Formula & Case & Theory & Remark & Passivation reaction energy (exothermic negative), exchanging atoms with N$_{2}$ and H$_{2}$ gas molecules, Fermi level at mid-gap of silicon [eV] & Energy of passivation by NH$_{3}$ with release of H$_{2}$ (exothermic if negative), Fermi level at mid-gap of silicon [eV] \\
\hline
an O vacancy with added NH near the interface of SiO2 on Si(001) (model 2) & 5.2 Å into the amorphous SiO2 from interface 1 & r2SCAN & one site in one model; not checked against measurements & -3.39 & -2.40 \\